With ωB97M-V//ωB97X-D3(BJ), we obtain for the gas-phase dissociation Se(SiMe3)Cl⁺ → Se(SiMe3)⁺ + Cl (remark: not checked against measurements) an E$_{diss}$ at 0 K of 2.71 eV.